{"formula": "4H-SiC", "case": "substitutional oxygen impurity at the carbon site next to hydrogen at an interstitial site (O_C–H_i), 4H polytype, charge 0, spin 1/2, on the quasi-cubic site of C, about C1 symmetry, nucleus: H with 2 Si at 1.55 to 1.74 Å, part of the defect, 1.74 Å from the atom with the most spin", "xc": "PBEsol on HSE06 geometries", "remark": "this charge is never the stable one", "¹H Fermi contact coupling [MHz]": -23.9, "¹H anisotropic hyperfine constant b (A∥ = a + 2b) [MHz]": 13.4, "Voronoi spin population of the atom [electrons]": 0.075}
{"formula": "zinc-blende Si0.5Ge0.5", "sg": "F-43m", "case": "silicon-site vacancy next to hydrogen at an interstitial site (V_Si–H_i), an ordered alloy, charge 0, spin 1/2, about Cs symmetry, nucleus: H with 1 Ge at 1.54 Å, part of the defect, 2.82 Å from the atom with the most spin", "xc": "DD-PBE0 on HSE06 geometries", "¹H Fermi contact coupling [MHz]": 0.12, "¹H anisotropic hyperfine constant b (A∥ = a + 2b) [MHz]": 2.62, "Voronoi spin population of the atom [electrons]": 0.036}
{"formula": "monoclinic HfO2", "sg": "P21/c", "case": "hydrogen at an interstitial site next to nitrogen at an interstitial site (H_i–N_i), charge -1, spin 1/2, about C1 symmetry, nucleus: H with 1 N at 1.01 Å and 2 Hf at 2.45 to 2.51 Å, part of the defect, 1.01 Å from the atom with the most spin", "xc": "DD-PBE0 on HSE06 geometries", "remark": "this charge is never the stable one", "¹H Fermi contact coupling [MHz]": -35.8, "¹H anisotropic hyperfine constant b (A∥ = a + 2b) [MHz]": 20.9, "Voronoi spin population of the atom [electrons]": 0.023}
{"formula": "wurtzite AlN", "sg": "P63mc", "case": "interstitial H next to interstitial H, charge -1, spin 1/2, about C3v symmetry, nucleus: H with 3 Al at 2.00 to 2.01 Å, 3 N at 2.14 Å and 1 H at 2.22 Å, part of the defect and with the most spin", "xc": "DD-PBE0 on HSE06 geometries", "remark": "this charge is never the stable one", "¹H Fermi contact coupling [MHz]": 1088, "¹H anisotropic hyperfine constant b (A∥ = a + 2b) [MHz]": 1.49, "Voronoi spin population of the atom [electrons]": 0.511}
{"formula": "alpha-quartz SiO2", "sg": "P3221", "case": "substitutional zirconium impurity at the silicon site next to hydrogen at an interstitial site (Zr_Si–H_i), charge 0, spin 1/2, about C1 symmetry, nucleus: H with 1 O at 0.98 Å, part of the defect, 2.86 Å from the atom with the most spin", "xc": "PBEsol on HSE06 geometries", "remark": "this charge is never the stable one", "¹H Fermi contact coupling [MHz]": 61.1, "¹H anisotropic hyperfine constant b (A∥ = a + 2b) [MHz]": 2.01, "Voronoi spin population of the atom [electrons]": 0.027}
{"formula": "sapphire (Al2O3)", "case": "substitutional nitrogen impurity at the oxygen site next to hydrogen at an interstitial site (N_O–H_i), charge +1, spin 1/2, about C1 symmetry, nucleus: H with 1 N at 1.03 Å, part of the defect, 1.03 Å from the atom with the most spin", "xc": "r2SCAN on HSE06 geometries", "¹H Fermi contact coupling [MHz]": -40.7, "¹H anisotropic hyperfine constant b (A∥ = a + 2b) [MHz]": 22.5, "Voronoi spin population of the atom [electrons]": 0.026}
{"formula": "sinoite (Si2N2O)", "case": "substitutional carbon impurity at the nitrogen site next to hydrogen at an interstitial site (C_N–H_i), charge -1, spin 1/2, about C1 symmetry, nucleus: H with 1 C at 1.76 Å and 1 Si at 1.80 Å, part of the defect and with the most spin", "xc": "HSE06", "remark": "this charge is never the stable one", "¹H Fermi contact coupling [MHz]": 564, "¹H anisotropic hyperfine constant b (A∥ = a + 2b) [MHz]": 12.7, "Voronoi spin population of the atom [electrons]": 0.357, "Ns↑ − Ns↓ in the atom's PAW sphere [electrons]": 0.148, "Np↑ − Np↓ in the atom's PAW sphere [electrons]": 0.006}
{"formula": "C", "sg": "Fd-3m", "case": "N on C's site next to interstitial H, charge +1, spin 1/2, about C3v symmetry, nucleus: H with 1 N at 1.07 Å and 1 C at 1.20 Å, part of the defect, 1.2 Å from the atom with the most spin", "xc": "r2SCAN on HSE06 geometries", "¹H Fermi contact coupling [MHz]": -16.1, "¹H anisotropic hyperfine constant b (A∥ = a + 2b) [MHz]": 72.3, "Voronoi spin population of the atom [electrons]": 0.126}
{"formula": "beta-Si3N4", "sg": "P63/m", "case": "hydrogen at an interstitial site next to oxygen at an interstitial site (H_i–O_i), charge 0, spin 1/2, about C1 symmetry, nucleus: H with 1 O at 0.97 Å, part of the defect, 0.97 Å from the atom with the most spin", "xc": "DD-PBE0 on HSE06 geometries", "remark": "this charge is never the stable one", "¹H Fermi contact coupling [MHz]": -44.9, "¹H anisotropic hyperfine constant b (A∥ = a + 2b) [MHz]": 32.0, "Voronoi spin population of the atom [electrons]": 0.020}
{"formula": "monoclinic ZrO2", "sg": "P21/c", "case": "hydrogen at an interstitial site next to hydrogen at an interstitial site (H_i–H_i), charge -1, spin 1/2, about C1 symmetry, nucleus: H with 2 Zr at 1.92 to 2.07 Å and 2 O at 2.17 Å, part of the defect, 3.63 Å from the atom with the most spin", "xc": "r2SCAN on HSE06 geometries", "remark": "this charge is never the stable one", "¹H Fermi contact coupling [MHz]": -1.38, "¹H anisotropic hyperfine constant b (A∥ = a + 2b) [MHz]": 0.89, "Voronoi spin population of the atom [electrons]": 0.003}
{"formula": "ordered Hf0.5Zr0.5O2", "sg": "Pc", "case": "hydrogen at an interstitial site (H_i), polar orthorhombic phase, Hf and Zr in alternate (001) planes, charge 0, spin 1/2, about C1 symmetry, nucleus: H with 1 O at 1.01 Å, 2 Hf at 2.41 to 2.43 Å and 1 Zr at 2.56 Å, part of the defect, 2.56 Å from the atom with the most spin", "xc": "r2SCAN on HSE06 geometries", "remark": "this charge is never the stable one", "¹H Fermi contact coupling [MHz]": 31.5, "¹H anisotropic hyperfine constant b (A∥ = a + 2b) [MHz]": 18.5, "Voronoi spin population of the atom [electrons]": 0.204}
{"formula": "c-Si", "case": "substitutional tin next to hydrogen at an interstitial site (Sn_Si–H_i), charge 0, spin 1/2, about C3v symmetry, nucleus: H with 1 Si at 1.56 Å, part of the defect, 4.39 Å from the atom with the most spin", "xc": "DD-PBE0 on HSE06 geometries", "remark": "this charge is never the stable one; sensitive to the k-mesh; rough, as it's sensitive to the k-mesh", "¹H Fermi contact coupling [MHz]": 123, "¹H anisotropic hyperfine constant b (A∥ = a + 2b) [MHz]": 0.22}
{"formula": "rutile TiO2", "sg": "P42/mnm", "case": "interstitial H next to interstitial H, charge 0, spin 1, about C1 symmetry, nucleus: H with 1 O at 0.98 Å and 1 Ti at 2.38 Å, part of the defect, 4.92 Å from the atom with the most spin", "xc": "r2SCAN on HSE06 geometries", "¹H Fermi contact coupling [MHz]": 0.02, "¹H anisotropic hyperfine constant b (A∥ = a + 2b) [MHz]": 0.93, "Voronoi spin population of the atom [electrons]": 0.001}
{"formula": "zinc-blende GaAs", "sg": "F-43m", "case": "gallium-site vacancy next to hydrogen at an interstitial site (V_Ga–H_i), charge -1, spin 1/2, about Cs symmetry, nucleus: H with 1 As at 1.51 Å, part of the defect, 2.86 Å from the atom with the most spin", "xc": "DD-PBE0 on HSE06 geometries", "remark": "probably depends on the cell's size", "¹H Fermi contact coupling [MHz]": -0.38, "¹H anisotropic hyperfine constant b (A∥ = a + 2b) [MHz]": -1.14, "Voronoi spin population of the atom [electrons]": 0.014}
{"formula": "HfSiO4", "sg": "I41/amd", "case": "hydrogen at an interstitial site next to hydrogen at an interstitial site (H_i–H_i), charge -1, spin 1/2, about C2 symmetry, nucleus: H with 1 H at 1.24 Å and 1 Si at 1.58 Å, part of the defect and with the most spin, mean of 2 alike", "xc": "HSE06", "remark": "this charge is never the stable one", "¹H Fermi contact coupling [MHz]": 557, "¹H anisotropic hyperfine constant b (A∥ = a + 2b) [MHz]": 8.35, "Voronoi spin population of the atom [electrons]": 0.327, "Ns↑ − Ns↓ in the atom's PAW sphere [electrons]": 0.142, "Np↑ − Np↓ in the atom's PAW sphere [electrons]": 0.004}
{"formula": "beta-Ga2O3", "sg": "C2/m", "case": "substitutional magnesium impurity at the gallium site next to hydrogen at an interstitial site (Mg_Ga–H_i), charge +1, spin 1/2, on the Ga site with 6 O at a mean 2.00 Å, about C1 symmetry, nucleus: H with 1 O at 0.98 Å, part of the defect, 3.62 Å from the atom with the most spin", "xc": "DD-PBE0 on HSE06 geometries", "¹H Fermi contact coupling [MHz]": -0.05, "¹H anisotropic hyperfine constant b (A∥ = a + 2b) [MHz]": 1.42, "Voronoi spin population of the atom [electrons]": 0.000}